Simulation summary

RPBE gives a single Ge adatom on Fe(100) an adatom–Fe bond length (shortest) at the most stable site of 2.47 Å, an adatom z coordinate at its ground-state site, with the clean surface's topmost atom at z = 0 of 1.29 Å, a q_Bader at the most stable adsorption site of -0.37 e and an absolute value of the Hirshfeld-projected spin moment on the adatom, most stable site of 0.19 μ_B.